DFT results

O vacancy in the vicinity of the a-InGaZn4O7/a-Al2O3 interface, 2.6 Å into the amorphous InGaZn4O7 from interface 2, total charge 0, reaction: the O vacancy + H2 → 2 H on its cations by r²SCAN+rVV10 (remark: one path at one site in one model; not checked against measurements) → energy of the transition state relative to the neutral site alone and H2 in the gas 1.59 eV, energy of the final state relative to the neutral site alone and H2 in the gas 0.40 eV
the gas-phase dissociative ionization e⁻ + RuO2Br2 → RuO2Br⁺ + Br + 2 e⁻ by r²SCAN-D4//ωB97X-D3(BJ) (remark: not checked against measurements; a ground state's spin is unsure) → thermochemical threshold energy at 0 K 12.12 eV
the reaction CH3N(CH)CH2CN(CH3)CH3* → CH3N(C)CH2CN(CH3)CH3* + H* on Ni(111) by optB88-vdW//rev-vdW-DF2 (remark: not checked against measurements) → reaction energy (each species adsorbed separately) -0.46 eV
reaction cyclo[C(CH2CH3)CH2CH2CHCH]* → EtCpH* + H* on Rh(111), EtCpH: 1-ethylcyclopentadiene by rev-vdW-DF2 (remark: this method missed its lab check) → activation barrier from the adsorbed reactant 0.34 eV
germanium (100) surface in the 2×1 reconstruction with one hydrogen atom at each end of every dimer, etch step (*Ge)2GeF2 + F2(g) → (*Ge)GeF3 + *GeF (F2 breaking the Ge-Ge back bond; once the site has reacted with 1 HF), simulation cell of 1.28 nm² by rev-vdW-DF2//r²SCAN+rVV10 (remark: not checked against measurements) → reaction energy (from the separated reactants to the product) -5.82 eV, reaction energy (from the separated reactants to the product, at the best site found) -5.98 eV
combined attack of HF and H3O⁺ in water that cleaves the Ta–N bond of the oxidized tantalum nitride surface model TaO(OH)2-NHTaO(OH)2, 3 extra explicit H2O, [preassociated etchant] = 1 M, via initial coordination of the entering group to the metal by LC-ωPBE-D3(BJ)/SMD//B3LYP-D4 (remark: this method missed its lab check; includes the metal's uptake of water; the metal may hold too few waters; forms with a further bridge, which can be much lower, were left out) → Gibbs energy of the reactant complex relative to the separated reactants (25 °C) -127.7 kJ/mol, Gibbs energy of the first transition state relative to the separated reactants (Ta-F forms and H transfer, 25 °C) -115.3 kJ/mol, Gibbs energy of the intermediate relative to the separated reactants (with the bond whole and a new group other than water on the metal, 25 °C) -179.4 kJ/mol, Gibbs energy of the second transition state relative to the separated reactants (Ta-N breaks, 25 °C) -121.6 kJ/mol, Gibbs energy of the product complex relative to the separated reactants (25 °C) -230.8 kJ/mol
bilayer of α-In2Se3-type In2S3 (fourfold side up) on α-In2Se3-type In2S3 (fourfold side down) sliding from AbBcA BcAaB to AbBcA CaBbC stacking, stacking order: bottom → top, anions: uppercase by optB86b-vdW (remark: not checked against measurements; sensitive to the choice of valence shells; a change to the β form may be easier than sliding) → sliding barrier (out of AbBcA BcAaB stacking) 26.33 meV per unit cell, sliding barrier per area (out of AbBcA BcAaB stacking) 2.017 meV/Å², sliding barrier (out of AbBcA CaBbC stacking) 18.36 meV per unit cell
the gas-phase dissociation GeH2FCl → GeHFCl + H by CCSD(T)//ωB97X-D3(BJ) (remark: not checked against measurements) → bond dissociation energy at 0 K 3.55 eV